DFT results

Compound	System	Theory	Remark	Result
H at the Σ3 (111)[1-10] symmetric tilt grain boundary in bcc Mo	interstitial, 1.45 solute atoms per nm²	LAK + Landauer transport	the same calculation in r2SCAN missed its lab check on pure metals' clean boundaries; may not be converged	impurity-induced excess boundary resistance (resistance × area) 0.062 fΩ m²; ASR (area-specific resistance) 0.866 fΩ m²; mean electron reflectivity 50.2 %; ballistic Landauer conductance per unit area 0.5792 ×10¹⁵ S/m²
interstitial C at the asymmetric 70° grain boundary (10 -6 -4 1)/(8 -6 -2 -9) in hcp Ru	site ranked 9 of 94 from the most stable by a learned potential, 0.99 solute atoms per nm²	r²SCAN + Landauer transport	this method missed its lab check on pure metals' clean boundaries	impurity-induced excess boundary resistance (resistance × area) 0.012 fΩ m²; ASR (area-specific resistance) 0.771 fΩ m²; average electron reflection coefficient, incident from the (10 -6 -4 1) grain 52.0 %; average electron reflection coefficient, incident from the (8 -6 -2 -9) grain 57.8 %; ballistic Landauer conductance per unit area 0.7116 ×10¹⁵ S/m²